Simulation summary

Calculations on a substrate-free HfO2 film 8 cation layers thick, cut parallel to the (-111) plane of the monoclinic P21/c crystal (with 4 × (O replaced by 2 F) on each face per 44 Å² cell) with r2SCAN on r2SCAN+rVV10 geometries (remark: not checked against measurements) yield an E_surf (mean of both faces, relative to the crystal and free HF and H2O at 0 K) of -1.15 J/m^2, an energy above the monoclinic bulk (space group P21/c), with HF and H2O referenced to the free molecules at 0 K of -194.8 meV per cation, an E(products) − E(reactants) per O replaced by 2 F when the clean slab reacts with HF and liberates H2O of -1.636 eV and a magnitude of the vacuum-level step across the film of 0.00 eV.